Crystal, Symmetry, Theory, Total magnetic moment per atom [Bohr magnetons per atom]
Pt3Sn2Te2, No. 164, r²SCAN+rVV10, 0.00